DFT results

Crystal, Symmetry, Theory, Remark, ΔE_mix vs. P312 CsLiTeCl6 and P312 CsLiTeBr6 [meV per atom]
CsLiTeBr5Cl, P1, LAK, doubtful: it includes the strain energy of another functional's geometry, -1.736